Within r2SCAN, TiTa$_2$C$_3$ (space group Immm) (remark: without LO-TO splitting) is found to have a highest optical phonon frequency at Γ of 676 cm⁻¹.